{"formula": "orthorhombic Ag2In", "sg": "Pnma", "case": "neutral In_Ag (site 1 of 2), 24-atom supercell", "xc": "r²SCAN", "DOS near EF (about ±0.4 eV) [states/eV per atom]": 0.294}